monoclinic Tl2Sr3I8 in C2/m, No. 12 | r2SCAN+rVV10 shifted to the HSE06 gap | energy at which direct absorption first reaches 1 per micrometre: 4.54 eV | calculated energy difference ΔE (absorption onset minus band gap): 0.17 eV | energy at which direct absorption first reaches 10 per micrometre: 4.72 eV | direct absorption coefficient at 589 nm: 0.00 per μm | ideal PCE at 0.5 μm absorber thickness (direct transitions only): 0.0 %
Rb2BaNp2O7 in I4/mmm | DFT-r2SCAN | total magnetic moment per atom: 0.00 Bohr magnetons per atom
tetragonal Y2Cu4AgGa3 in P-4m2, No. 115 | DFT-r2SCAN | abs. cross section per particle volume (small sphere in water, 400–700 nm): 31 μm²/μm³ | abs. cross section per particle volume (small sphere in water, 700–1350 nm): 3.1 μm²/μm³
tetragonal Li2Ti2Pt2GaAl in P-4m2, No. 115 | r2SCAN shifted to the HSE06 gap | calculated energy difference ΔE (absorption onset minus band gap): 0.40 eV | energy at which direct absorption first reaches 10 per micrometre: 2.16 eV | direct absorption coefficient at 589 nm: 1.7 per μm | ideal PCE at 0.5 μm absorber thickness (direct transitions only): 17.1 %
riotintoite (Al(SO4)(OH)·3H2O) | r2SCAN+rVV10 shifted to the HSE06 gap | energy at which direct absorption first reaches 1 per micrometre: 8.75 eV | calculated energy difference ΔE (absorption onset minus band gap): 1.10 eV | energy at which direct absorption first reaches 10 per micrometre: 9.46 eV | direct absorption coefficient at 589 nm: 0.00 per μm | ideal PCE at 0.5 μm absorber thickness (direct transitions only): 0.0 %
orthorhombic LaRhGa in Pnma, No. 62 | DFT-r2SCAN | mean net atomic charge of La from Bader analysis: 1.33 e | mean net atomic charge of Rh from Bader analysis: -1.17 e | mean net atomic charge of Ga from Bader analysis: -0.16 e
HfZn12 in I4/mmm | DFT-r2SCAN | ρλ along the worst axis: 17.9 ×10⁻¹⁶ Ω m²
Ca6MgIn5 in Cmmm | DFT-r2SCAN | minimum Ca–In interatomic distance: 3.25 Å | minimum Ca–Mg interatomic distance: 3.36 Å
Ba2ZrTiS6 in R-3m | DFT-r2SCAN | electric field gradient (EFG) Vzz at zirconium nuclei: -2.63 ×10²¹ V/m² | EFG asymmetry (Zr): 0.00 | absolute value of the nuclear quadrupole coupling constant of zirconium: 11.2 MHz | highest zero-field quadrupole resonance frequency of the Zr nuclei: 3.35 MHz
NbAg2Au8 in C2/m | DFT-r2SCAN | avg. Bader vol. (Nb): 13.2 Å³ | avg. Bader vol. (Ag): 15.6 Å³ | avg. Bader vol. (Au): 18.4 Å³
RbBiTe2 in R-3m | r2SCAN+rVV10 | convex hull distance ΔE_hull: 0.0 meV per atom | cohesion energy: 2.82 eV atom⁻¹ | mass density: 5.97 g cm⁻³ | heat of formation with spin-orbit effects included: -0.663 eV atom⁻¹
cubic CaAg3O4 in Pm-3n, No. 223 | DFT-r2SCAN (remark: metallic, and in good metals electrons carry most of the heat) | bulk-to-shear modulus ratio: 5.15 | speed of longitudinal sound waves: 5.08 km/s | vt: 1.99 km/s | average sound speed v_avg: 2.26 km/s | characteristic Debye temperature Θ: 284 K | minimum lattice thermal conductivity κ_min: 0.90 W m⁻¹ K⁻¹
tetragonal MnPd7Te2 in I4/mmm, No. 139 | DFT-r2SCAN | interband ε2 at 3 eV: 11 | interband ε2 at 5 eV: 4.6
monoclinic RbCeVO5 in C2/c, No. 15 | DFT-r2SCAN | splitting of the top two valence bands: 0.30 eV
triclinic Rb2PbSeS2 in P-1, No. 2 | r2SCAN+rVV10 | formation enthalpy: -0.90 eV atom⁻¹
tetragonal Fe4Al3Si in P4/mmm, No. 123 | DFT-r2SCAN | bulk modulus: 166 GPa
Sc5Zn2Bi in I4/mcm | DFT-r2SCAN | density of states at the Fermi energy including spin-orbit interaction: 0.72 per eV per atom
monoclinic CsVO2(SeO3) in P2_1, No. 4 | DFT-r2SCAN | mean net atomic charge of Cs from Bader analysis: 0.92 e | mean net atomic charge of V from Bader analysis: 2.24 e | mean net atomic charge of Se from Bader analysis: 2.11 e | mean net atomic charge of O from Bader analysis: -1.05 e
monoclinic CoAl2Si2 in C2/m, No. 12 | DFT-r2SCAN | avg. Bader vol. (Co): 19.4 Å³ | avg. Bader vol. (Al): 6.8 Å³ | avg. Bader vol. (Si): 18.3 Å³
IrAsCl2 in P3m1 | r2SCAN+rVV10 | electron mass m* in the basal (ab) plane: 0.64 m_0 | effective electron mass in the c direction: 0.78 m_0
cubic Sc12MgNi6 in Im-3, No. 204 | DFT-r2SCAN | electric field gradient (EFG) Vzz at scandium nuclei: -1.41 ×10²¹ V/m² | EFG asymmetry (Sc): 0.70 | absolute value of the nuclear quadrupole coupling constant of scandium: 7.50 MHz | highest zero-field quadrupole resonance frequency of the Sc nuclei: 1.52 MHz | electric field gradient (EFG) Vzz at magnesium nuclei: 0.00 ×10²¹ V/m² | electric field gradient (EFG) Vzz at nickel nuclei: -6.64 ×10²¹ V/m²
monoclinic Ag3TcBr2F6 in C2/m, No. 12 | DFT-HSE06 | calculated electronic band gap: 0.00 eV
orthorhombic Na2CuMgBr5 in Cmc2_1, No. 36 | r2SCAN+SOC | SOC-induced valence-band spin splitting: 7 meV | valence-band spin-splitting coefficient α: 0.17 eV Å | conduction-band spin splitting: 0.00 meV
monoclinic La8CoRhIr2 in P2/m, No. 10 | DFT-r2SCAN | DOS at EF: 0.72 per eV per atom